crystal & symmetry & system & functional & remark & result \\
\hline
tetragonal Pd$_3$PtZnCd & I4/mmm & - & LDA & doubtful: it includes the strain energy of another functional's geometry & enthalpy of formation -0.29 eV atom⁻¹ \\
monoclinic BaI$_2$O$_6$ & C2/c & Ba-site K, 1 in 4 & r²SCAN & - & unit cell dimension a 12.62 Å; unit-cell parameter b 7.885 Å; c 8.387 Å; average nearest-neighbor distance at the 10-coordinate dopant site 2.942 Å; volumetric strain based on volume per atom -1.955 % \\